First-principles data

Crystal & Space group & Theory & Mean distance from the P site to its 13 nearest neighbours [Å] \\
\hline
InGeP & Cm & GGA-PBEsol & 3.034 \\